Computed values

the gas-phase reaction W(CO)5(PF3) → W(CO)4(PF3) + CO was studied in a collision-limit estimate on PBE0-D3(BJ) (remark: not checked against measurements), where its log10 of an upper bound on the high-pressure rate constant in s⁻¹ at 200 °C equals -4.1, its log10 of an upper bound on the high-pressure rate constant in s⁻¹ at 300 °C equals -0.2 and its log10 of an upper bound on the high-pressure rate constant in s⁻¹ at 400 °C equals 2.6.
Within rev-vdW-DF2, atomic H adsorbed on Al-terminated Al3Ta(110) precovered with 4.3 C2H5 per nm² (1.4 nm² cell) is found to have a minimum bond length from adsorbed-species hydrogen to surface tantalum of 1.87 angstrom and a minimum bond length from adsorbed-species hydrogen to surface aluminum of 1.95 angstrom.
An ordered monolayer of the silanetriol C4H12O3Si (O-H* + R-Si(OH)3 → O-Si(OH)2R* + H2O, R = butyl) on hydroxylated m-HfO2(-111) with 2.3 μ1-OH and 2.3 bridging OH per nm² (4.58 molecules per nm², 2 per cell) was studied in rev-vdW-DF2 (remark: not checked against measurements; the silanes aren't cross-linked), where its average reaction energy per adsorbate (uncoated surface and gas as reference, negative = favourable) equals -1.37 eV and its monolayer formation energy per unit area from the uncoated surface and the gas (negative if favourable) equals -6.3 eV/nm².
Within r²SCAN-D4/SMD//B3LYP-D4, the aqueous cleavage of the Si-O bond of Si(OSi(OH)3)2F-OSi(OH)3 (a cluster model of SiO2) by OH⁻ (3 further explicit waters, etchant at 1 mol/L, associative path) (remark: this method missed its lab check; in ωB97M-V/SMD it lies below a neighboring minimum, so is no barrier from that side) is found to have a Gibbs free energy of the second transition state (H transfer) relative to the separated reactants at 25 °C of -8.7 kJ/mol.
Within PBEsol ΔSCF on r²SCAN+rVV10 geometries, an N atom (bonded to H, C and Si, and to Si of the surface; donating an H bond to N; N-C 1.56 Å, N-Si 1.93 Å, N-surface Si 1.86 Å) of intact adsorbed SiH2(NHtBu)2 on β-Si3N4 (0001) surface without adsorbates (coverage 0.67 per nm²) (remark: not checked against measurements; the surface is metastable, as it has a lower form; partly dissociated, with a bond stretched by over 18%; at best metastable, as a reacted form is lower) is found to have a core-level N 1s binding-energy shift (relative to N bonded to H, C and Si in gaseous SiH2(NHtBu)2) of 1.13 eV.
Within optB88-vdW//rev-vdW-DF2, the reaction SiH2Cl2* → SiHCl2* + H* on Si-terminated PtSi(011) (axes b < a < c) precovered with 3.8 CH2CHCH2 per nm² (1.58 nm² cell) (remark: not checked against measurements) is found to have a reaction energy at infinite separation of the adsorbed species of -0.79 eV.
Within r²SCAN, F on O's site next to interstitial H in wurtzite BeO in P63mc (charge -2, Cs symmetry, atom: the defect's H, with 3 Be as neighbours) is found to have a single-atom spring constant k_max along the stiffest direction with all other atoms clamped of 15.2 eV/Å², an on-site force constant along the intermediate principal axis (all other atoms fixed) of 13.6 eV/Å², an on-site force constant along the softest direction (all other atoms fixed) of 9.80 eV/Å² and a harmonic zero-point energy difference (H minus D) of 100 meV.
A C atom (bonded to 2 H and 2 C; C-C 1.53 to 1.54 Å) of intact adsorbed BuPO3H2 on Mo(110) (clean surface) (coverage 0.65 per nm²) was studied in r²SCAN ΔSCF on r²SCAN+rVV10 geometries (remark: not checked against measurements), where its core-level C 1s binding-energy shift (relative to C bonded to 2 H and 2 C in gaseous BuPO3H2, 1.52 and 1.53 Å from its heavy neighbours, after adding the adsorbate-free surface's work function) equals -0.31 eV, its initial-state part of the C 1s shift (relative to C bonded to 2 H and 2 C in gaseous BuPO3H2, 1.52 and 1.53 Å from its heavy neighbours, after adding the adsorbate-free surface's work function) equals 1.23 eV and its final-state (screening) part of the C 1s shift (relative to C bonded to 2 H and 2 C in gaseous BuPO3H2, 1.52 and 1.53 Å from its heavy neighbours, after adding the adsorbate-free surface's work function) equals -1.54 eV.
the gas-phase dissociative ionization e⁻ + Ge(MeCp)2 → Ge(MeCp)⁺ + MeCp + 2 e⁻ was studied in ωB97M-V//ωB97X-D3(BJ) (remark: not checked against measurements), where its 0 K thermochemical threshold energy equals 7.52 eV.
A Pt_Si-B_Si pair in diamond cubic Si in Fd-3m (net spin 1 μB at charge 0 and 0 μB at charge -1) was studied in HISS + one-dimensional multiphonon theory with HSE06 coupling (remark: from an extrapolated curve; other routes probably dominate; such values missed their lab check badly, and real capture can be far faster), where its σn(T = 300 K) for direct multiphonon capture of an electron at a defect of charge 0 equals 5.9e-20 cm².
Within unimolecular rate theory on PBE0-D3(BJ), gaseous CH3CH2NCH2 (10 Pa in 100 Pa of N2) (remark: the same calculation in ωB97M-V missed its lab check on main-group rates; faster routes may be missing) is found to have an upper-limit log10 k_tot (k_tot in s⁻¹), single-step unimolecular dissociation, all channels, 100 °C of -22.0, an upper-limit log10 k_tot (k_tot in s⁻¹), single-step unimolecular dissociation, all channels, 200 °C of -13.4, an upper-limit log10 k_tot (k_tot in s⁻¹), single-step unimolecular dissociation, all channels, 300 °C of -8.0, an upper-limit log10 k_tot (k_tot in s⁻¹), single-step unimolecular dissociation, all channels, 400 °C of -4.4 and a lower bound on decomposition temperature T_dec, defined by a total one-step unimolecular rate of 0.01 s⁻¹ of 490 °C.
Within r²SCAN, Cl on O's site next to F on O's site in monoclinic ZrO2 in P21/c (charge 0, on the O site with 3 Zr at 2.05 to 2.16 Å) is found to have a partial charge q from Bader analysis of one Zr atom 3.0 Å away from the defect center, the lower in signed value of 2 types there of 2.60 e, a Zr QTAIM charge (single atom, 3.0 Å from the defect centre, higher-valued of 2 site types there) of 2.66 e, a Bader charge of one O atom 3.3 Å from the defect center of -1.30 e, a Bader charge of one O atom 3.5 Å from the defect center of -1.30 e, a partial charge q from Bader analysis of one O atom 3.7 Å away from the defect center, the lower in signed value of 2 types there of -1.36 e and an O QTAIM charge (single atom, 3.7 Å from the defect centre, higher-valued of 2 site types there) of -1.30 e.
Within PBEsol ΔSCF on r²SCAN+rVV10 geometries, a Cl atom (bonded to Si, and to La of the surface) of intact adsorbed SiMe3Cl on bare hexagonal La2O3(0001) surface (coverage 0.83 per nm²) (remark: its lab check passed, but had no case like this; at best metastable, as a reacted form is lower; a little less sure, as it converged slowly) is found to have a BE(Cl 2p3/2) relative to E_vac of the surface prior to adsorption (single-line experimental calibration) of 204.71 eV.
the aqueous cleavage of the Si-N bond of Si(SiH3)2(NH2)-NHSiH3 (a cluster model of silicon-rich nitride) by HF with H3O⁺ (3 further explicit waters, etchant at 1 mol/L, its parts already together, associative path) was studied in ωB97M-V/SMD//B3LYP-D4 (remark: this method missed its lab check), where its ΔE_elec of the reactant complex vs. separated reactants equals -93.1 kJ/mol, its E_elec rel. to isolated reactants (TS1, Si-F formation, 2 × H transfer) equals -81.3 kJ/mol, its electronic energy of intermediate 1 (adduct) referenced to the infinitely separated reactants equals -124.1 kJ/mol, its electronic energy of the second saddle point (H transfer) relative to the separated-reactant asymptote equals -115.1 kJ/mol, its ΔEel(separated reactants → adduct IM2) equals -137.5 kJ/mol and its electronic energy of the exit-channel complex relative to the separated-reactant asymptote equals -174.3 kJ/mol.
Within r²SCAN (VASP), Sc on B's site at the coherent twin boundary on (111) in BAs in F-43m (a rotation twin, charge 0) is found to have a Bader charge on Sc at the site closest to the fault plane of 1.5 e, a closest scandium–arsenic contact at the position nearest the plane of the fault of 2.398 angstrom, an off-center displacement of Sc at the site closest to the fault plane of 1.03 angstrom, a Bader charge of Sc far from the fault of 1.5 e, a shortest Sc–As bond length far from the fault of 2.397 angstrom and an off-center displacement of Sc far from the fault of 1.03 angstrom.
Within HSE06, a Sn_Si-S_O pair in alpha-quartz SiO2 (charge +1, spin 1/2, about C1 symmetry, nucleus: Sn with 3 O at 1.88 to 1.91 Å and 1 S at 2.45 Å, part of the defect, 2.45 Å from the atom with the most spin) (remark: the isotropic part lacks core polarization) is found to have a principal ¹¹⁹Sn hyperfine coupling constant of smallest magnitude of 159 MHz, an intermediate-magnitude principal component of the tin-119 hyperfine interaction of 162 MHz and an A(¹¹⁹Sn) principal value (largest in magnitude) of 191 MHz.
dissociation of hexafluoroacetylacetonate from SiCl3(hfac) in the gas phase (hfac: hexafluoroacetylacetonato) was studied in PBE0-D3(BJ)//ωB97X-D3(BJ) (remark: not checked against measurements), where its dissociation energy at 0 K equals 3.99 eV.
A Zn atom (bonded to 2 O at 1.96 to 2.09 Å and 1 Ga at 2.38 Å; 1.7 Å from the defect's centre; 0.1 Å into the amorphous Al2O3 from the interface) at an O vacancy (charge 0; 1.0 Å into the amorphous InGaZn4O7 from the interface) in a stack of amorphous Al2O3 on an amorphous InGaZn4O7 substrate was studied in HSE06 ΔSCF (remark: atoms' shifts narrowly missed their lab check; one small model of the interface; includes a wider rearrangement of the stack; atoms move off their sites), where its ΔEB(Zn 2p) relative to the same atom in the defect-free system equals 0.21 eV.
Within r²SCAN + T-matrix and Boltzmann transport, Ta on Ge's site in diamond-cubic Ge in Fd-3m (charge +1, Ta relaxed off the site, like an interstitial beside a vacancy, no free-carrier scattering, 1e20 defects/cm³, 300 K, relaxation-time approximation) (remark: this method missed its lab check on dopants that give free carriers) is found to have a phonon frequency at 50% thermal conductivity accumulation of 0.84 THz and a MFP at the 50% point of the phonon thermal conductivity accumulation function of 1400 nm.
a single Au adatom at a close-packed step of W(110) was studied in r²SCAN+rVV10 (remark: this method missed its lab check on barriers; the slab's magnetism may be an artefact), where its Ed on the upper terrace (hop mechanism) equals 0.260 eV, its Ed for hopping along the lower side of the step edge equals 0.285 eV, its step-edge crossing barrier for a downward hop, referenced to the adatom at the upper edge equals 0.204 eV and its ΔEES for the hopping mechanism, ETS(descent) − ETS(terrace) equals -0.061 eV.
Within HSE06, P_Si in sinoite (Si2N2O) (net spin 1 μB at charge 0 and 0 μB at charge -1) (remark: one charge is never the lowest (negative U); it has rearranged away from the named sites; one vibration describes it poorly; such values missed their lab check) is found to have a S (q = 0, from the q = -1 geometry) of 42, an effective harmonic phonon energy of the q = 0 potential energy curve in the 0/-1 configuration coordinate diagram of 57 meV, a S (q = -1, from the q = 0 geometry) of 54, an effective harmonic phonon energy of the q = -1 potential energy curve in the 0/-1 configuration coordinate diagram of 41 meV and an emission bandwidth at 0 K for hole capture by a center of charge -1 of 0.48 eV.
Within ωB97X-D3(BJ), the product complex of the gas-phase silylation NbCp(CO)4 + SiH4 → Nb(SiH3)(CO)4 + CpH (singlet) is found to have a H–C distance (bond formed in the reaction) of 1.10 angstrom and a Mayer bond order (MBO) of the H–C bond created during the reaction of 0.95.
Within DD-PBE0 on HSE06 geometries, a V_Zr-W_Hf pair in HfZrO4 in Pc (polar orthorhombic phase, Hf and Zr in alternate (001) planes, charge -1, spin 1/2, about C1 symmetry, nucleus: W with 7 O at 1.82 to 2.38 Å, part of the defect, 4.86 Å from the atom with the most spin) (remark: transition-metal guests' couplings missed their lab check; this charge is never the stable one; the isotropic part lacks core polarization) is found to have an axial hyperfine parameter b for ¹⁸³W (with A∥ = a + 2b) of 0.03 MHz.
Within RPBE//rev-vdW-DF2, dissociation of adsorbed SiH3CH3 into adsorbed CH3 and SiH3 on the Si-terminated (112) surface of tetragonal MoSi2 carrying 19.4 Mo atoms per nm² (1.24 nm² cell) (remark: the clean surface was searched harder than the layer; it binds differently on the clean surface) is found to have a change in transition-state energy from the clean surface, with both energies relative to the gas of -2.43 eV.